Calculated properties

Q: What does r2SCAN give for BaTb2ZnO5 (Pnma, #62)?
A: The bulk/shear modulus ratio is 2.07, the v_l is 5.38 km s⁻¹, the transverse acoustic velocity is 2.91 km s⁻¹, the Debye sound velocity v_D is 3.25 km s⁻¹, the Θ_D is 402 K and the minimum lattice thermal conductivity is 1.1 W/m-K.

Q: What does HSE06 give for LiBaLaS3 (Pnma, #62)?
A: The theoretical bandgap energy is 2.70 eV.

Task: estimate the r2SCAN result for SrMgPdZn (R3m, #160).
Answer: atomic volume 24.5 Å^3/atom

Q: What does r2SCAN give for Sc2Ni2Be (C2/c, #15)?
A: The EFG V_zz (Sc) is 2.60 ×10²¹ V/m², the η_Q(Sc) is 0.59, the magnitude of e²qQ/h at the Sc site is 13.8 MHz, the highest Sc NQR frequency is 2.86 MHz, the EFG V_zz (Ni) is 5.19 ×10²¹ V/m² and the η_Q(Ni) is 0.81.

Task: estimate the r2SCAN result for Au4InSn12 (Im-3, #204).
Answer: optical absorption per unit volume of a small spherical particle in water between 400 and 700 nm 9.4 μm²/μm³ and optical absorption per unit volume of a small spherical particle in water between 700 and 1350 nm 2.8 μm²/μm³

Task: estimate the r2SCAN+rVV10 result for Y6Si2BiTe3 (C2/m, #12).
Answer: EFG V_zz (Si) 0.37 ×10²¹ V/m², η_Q(Si) 0.97, EFG V_zz (Bi) 4.23 ×10²¹ V/m², η_Q(Bi) 0.86, magnitude of e²qQ/h at the Bi site 43.1 MHz and highest Bi NQR frequency 6.73 MHz

Task: estimate the r2SCAN result for Sr2Ir4GeAs3 (P-4m2, #115).
Answer: ρ × λ (worst axis) 75.1 ×10⁻¹⁶ Ω m²

Q: What does r2SCAN give for Ra2AcSbO6 (R-3, #148)?
A: The ΔE_f is -2.76 eV per atom.

Q: What does r2SCAN+rVV10 give for C19H16N2O2 (P-1, #2)?
A: The n-type DOS effective mass is 11 m0, the effective density of states in the conduction band at 300 K is 8.6e+20 cm⁻³, the CB1–CB2 separation is 0.03 eV, the hole effective mass m_h* is 28 m0, the valence-band density-of-states effective mass is 13 m0 and the N_V (300 K) is 1.2e+21 cm⁻³.

Task: estimate the HSE06 result for KAgSeO4 (P31c).
Answer: theoretical bandgap energy 3.74 eV

Task: estimate the r2SCAN+U result for FeGaSbO6 (C2/c, #15).
Answer: elastic stiffness C46 4.4 GPa

Task: estimate the r2SCAN result for SrScPt2Cu (I-4m2, #119).
Answer: g(E_F) 0.51 per eV per atom

Task: estimate the r2SCAN+rVV10 result for RaAgTeF (P4/nmm, #129).
Answer: average QTAIM charge of Ag 0.12 e, average QTAIM charge of Ra 1.60 e, average QTAIM charge of Te -0.84 e and average QTAIM charge of F -0.88 e

Q: What does r2SCAN give for V4CuGaC2 (P-6m2)?
A: The spectral reflectance R(λ) at 450 nm is 53 %, the spectral reflectance R(λ) at 550 nm is 50 %, the spectral reflectance R(λ) at 633 nm is 51 % and the spectral reflectance R(λ) at 650 nm is 53 %.

Task: estimate the r2SCAN with spin–orbit coupling result for In3(PO4)2 (I-43d).
Answer: magnitude of the valence-band spin splitting 0.00 meV, split-off gap in the conduction band 0.011 eV and conduction-electron spin splitting 0.00 meV

Q: What does r2SCAN+rVV10 give for Tl2HfCl6 (Fm-3m)?
A: The energy above the hull (EAH) is 0.0 meV atom⁻¹, the E_coh is 3.98 eV per atom, the crystallographic density D_x is 5.49 g/cc and the formation energy with SOC is -1.791 eV per atom.
In the lab, it shows a density of 5.25 g/cm³.

Task: estimate the r2SCAN+U result for Cu3Co3Te2O16 (P1, #1).
Answer: net spin moment 0.00 μB/atom

Task: estimate the r2SCAN+rVV10 result for Sb(N3)3 (antimony(III) azide) (P-1, #2).
Answer: average Bader volume per Sb atom 19.6 Å3 and average Bader volume per N atom 13.4 Å3

Task: estimate the r2SCAN result for Ca(BH4)2 (P42/m).
Answer: elastic stiffness C11 28.6 GPa, elastic stiffness C12 12.1 GPa, elastic stiffness C13 12.0 GPa, elastic stiffness C33 59.4 GPa, elastic stiffness C44 11.4 GPa and elastic stiffness C66 12.1 GPa

Q: What does r2SCAN give for SrPt2InSn (P4/nmm)?
A: The EFG V_zz (Sr) is 1.59 ×10²¹ V/m², the η_Q(Sr) is 0.00, the magnitude of e²qQ/h at the Sr site is 11.7 MHz, the highest Sr NQR frequency is 1.95 MHz, the EFG V_zz (In) is -1.97 ×10²¹ V/m² and the η_Q(In) is 0.00.

Task: estimate the r2SCAN+rVV10 result for Sb8Se9 (R-3m, #166).
Answer: atomic volume 27.8 Å^3/atom

Q: What does r2SCAN give for Ni2CuSb (Fm-3m, #225)?
A: The K_0 is 169 GPa.

Q: What does r2SCAN+rVV10 give for Fr5KH6 (C2/m)?
A: The electron band mass is 0.43 m0.

Q: What does r2SCAN+rVV10 give for C13H18BrNO2 (P-1, #2)?
A: The elastic stiffness C11 is 21.8 GPa, the elastic stiffness C12 is 8.2 GPa, the elastic stiffness C13 is 11.1 GPa, the elastic stiffness C22 is 17.9 GPa, the elastic stiffness C23 is 5.8 GPa and the elastic stiffness C33 is 35.9 GPa.

Task: estimate the r2SCAN+rVV10 result for CaAg2InCl8 (P2/m, #10).
Answer: ΔE_f -1.42 eV per atom

Q: What does r2SCAN give for Y2MgRuC (P4/mmm, #123)?
A: The average QTAIM charge of Y is 1.52 e, the average QTAIM charge of Mg is -0.04 e, the average QTAIM charge of Ru is -1.41 e and the average QTAIM charge of C is -1.59 e.

Task: estimate the r2SCAN+U+rVV10 result for TlIn2VCl6 (P2_1/c, #14).
Answer: unsigned on-site spin magnetic moment (V, w/ SOC) 1.79 μB

Task: estimate the r2SCAN result for NaYb2OsO6 (Pmn2_1, #31).
Answer: O 2p orbital occupancy per atom 4.9 and occupied O 2p band center relative to the valence band maximum -3.60 eV

Task: estimate the r2SCAN result for Ti8CN3 (C2/m, #12).
Answer: Ti 3d orbital occupancy per atom 2.7, band center ε_3d − E_F of occupied Ti states -1.97 eV, C 2p orbital occupancy per atom 3.4, band center ε_2p − E_F of occupied C states -3.58 eV, N 2p orbital occupancy per atom 4.2 and band center ε_2p − E_F of occupied N states -5.23 eV

Task: estimate the r2SCAN+U result for InV(PO4)2 (C2/m).
Answer: EFG V_zz (In) -11.5 ×10²¹ V/m², η_Q(In) 0.76, magnitude of e²qQ/h at the In site 215 MHz, highest In NQR frequency 34.1 MHz, EFG V_zz (V) 8.26 ×10²¹ V/m² and η_Q(V) 0.34

Task: estimate the r2SCAN+U result for MnVSbO6 (Pbcn, #60).
Answer: unsigned on-site spin magnetic moment (Mn, w/ SOC) 4.14 μB, unsigned on-site spin magnetic moment (V, w/ SOC) 0.21 μB and total spin magnetization with SOC 5.00 μB per formula unit

Task: estimate the r2SCAN result for GdAgZnP2 (P3m1, #156).
Answer: energy above the hull (EAH) 55 meV atom⁻¹, E_coh 3.82 eV per atom and crystallographic density D_x 6.66 g/cc